DFT results

Within LDA, Ni₂MnS₆ (C2/m, No. 12) is found to have a largest local spin magnetic moment μ_spin of 2.579 μ_B.
A neutral La-on-Sn antisite in La2SnGe2 (P4/mbm) (30-atom cell) was studied in r2SCAN, where its near-Fermi-level density of states (DOS, window half-width ≈ 0.4 eV) equals 0.497 states/eV per atom.
Within r²SCAN+rVV10, a neutral vacancy on the Zr sublattice (VZr) (12-fold site) in Zr₃B₄ (Immm, No. 71) (simulation box of 35 atoms) is found to have a near-Fermi-level density of states (DOS, window half-width ≈ 0.4 eV) of 0.481 states/eV per atom.
Within PET-OMat-S (machine-learned potential), Mn5B2Ge (I4/mcm) is found to have a formation energy from the elements of -0.34 eV/atom.
Within r²SCAN+D4, the (010) surface plane of Mg₂RaS₃ (Immm, No. 71) (13.0 Å thick film) is found to have an IP of 4.91 eV.
Within r2SCAN, the (112̄0) surface plane of KO₃Br (R3m, No. 160) (8.9 Å thick film) is found to have an E_vac − E_CBM of 2.28 eV.
Within PET-MAD-S 1.6 (machine-learned potential), Ca2AgGa5 (Cmcm) is found to have a formation energy from the elements of -0.44 eV/atom.
The (101̄0) surface plane of Mo₂C (P3̄1m, No. 162) (13.5 Å thick film) was studied in PBEsol, where its workfunction equals 4.43 eV. As measured, Mo2C (phase not stated) has a work function of 4.74 eV.